Simulation summary

We ran DFT-HSE06 on CoNi3Au2Cu2N2 (Fmmm, No. 69) (remark: doubtful) and found that its net moment is 0.12 μB/atom.

When a Sn substitutional on As (Sn_As) (next to 3 Al and 1 In) in In2Al4As3Sb3 (P1, No. 1) (1/6 substitution) is calculated with DFT-PBEsol, the substitution energy is 1.32 eV.

When Ta4Mo5 (I4/mmm, No. 139) is calculated with DFT-r2SCAN, the energy of formation is -0.12 eV/atom.

We ran r2SCAN+SOC on HgZnSeTe(100) (Pmn2_1, No. 31) (8.5 Å thick film) and found that its ionization energy is 5.38 eV.

When Ag4TeO5 (I4/m) is calculated with DFT (LDA), the density of states within about 0.2 eV of the Fermi level is 0.245 states/eV per atom.

We ran MACE-MPA-0 (machine-learned potential) on a neutral Al vacancy (Vac_Al) in TiVAl2 (P4/mmm, No. 123) (36-atom cell, chemical potentials of the pure elements) and found that its defect formation energy is 2.72 eV.

We ran rVV10 on a neutral Au self-interstitial (Au_i) in AuSe6Br2 (P-1, No. 2) (27-atom cell, chemical potentials of the pure elements) and found that its defect formation energy is 0.67 eV.

We ran rev-vdW-DF2 on a neutral W vacancy in WTiMo2Te8 (P-6m2) (48-atom cell, from the pure elements) (remark: doubtful: it includes the strain energy of another functional's geometry) and found that its defect formation energy is 2.34 eV.

When CaSc4Pd5 (P4/mmm, No. 123) is calculated with DFT-r2SCAN, the density of states within about 0.2 eV of the Fermi level is 0.537 states/eV per atom.

We ran DFT-r2SCAN on Pb3GeSn8S8Te2Se2 (Cm) and found that its mean electron mass is 0.40 m_e.

We ran DFT-HSE06 on a neutral Se interstitial in K2AcBiSe4 (P2/m) (32-atom cell, from the pure elements) (remark: doubtful: it includes the strain energy of another functional's geometry) and found that its defect formation energy is 0.58 eV.

We ran DFT-r2SCAN on a neutral Ag antisite on the Pd site (Ag_Pd) in Pd2AgZn (Fm-3m, No. 225) (32 atoms/cell) and found that its density of states within about 0.4 eV of the Fermi level is 0.247 states/eV per atom.